Simulation summary

[PET-OMAD-S (machine-learned potential)] trigonal Zr2Ta2CN in P3m1 (remark: without LO-TO splitting): highest-frequency Γ mode without LO–TO splitting = 610 1/cm
[r²SCAN] 9R-barium metasilicate, -3% uniaxial strain along [1-100]: theoretical bandgap = 4.53 eV
[r²SCAN] monoclinic BaAs2N in C2/m: formation enthalpy = -0.33 eV per atom
[HISS] Mo2PtAu in Cmmm: D(E) averaged from about 0.2 eV below to about 0.2 eV above E_F = 0.635 states/eV per atom, mean Fermi speed = 4.571 10⁵ m/s
[r²SCAN] trigonal Pt2Cu3Ag in P3m1: theoretical bandgap = 0.00 eV
[HSE06] orthorhombic CdNi in Pnma (remark: without LO-TO splitting): highest-frequency Γ mode without LO–TO splitting = 205 1/cm
[PBEsol] beta-CuRbC2: formation enthalpy = 0.37 eV per atom
[HSE06] monoclinic Hg3MgS2SeTe in Cm: volume = 28.3 Å³/atom
[HSE06] tetragonal Ga2AgLiTe4 in I-4: lattice constant a = 6.366 Å, unit-cell parameter c = 12.00 Å, mass density = 5.224 g/cm3, mean nearest-neighbor separation = 2.671 Å, min. Li–1NN distance = 2.750 Å, longest Li–neighbour distance in the first coordination sphere = 2.750 Å
[HSE06] RbNaZnS2 in C2/c: theoretical minimum direct band gap = 3.460 eV
[LDA] trigonal Mo2Ti2Se5Te3 in P3m1, on the lattice of W2Mo2Se5Te3: D(E) averaged from about 0.4 eV below to about 0.4 eV above E_F = 0.468 states/eV per atom
[HSE06] orthorhombic Au2Mo3Ta in Amm2: formation enthalpy = 0.11 eV per atom